Simulation summary

- ScGaAl2N4 (Pm): PET-OMat-S (machine-learned potential) atomic volume 11.8 Å³/atom
- Ga3AlPBi3 (Amm2): rSCAN (remark: doubtful: it includes the strain energy of another functional's geometry) heat of formation -0.03 eV/atom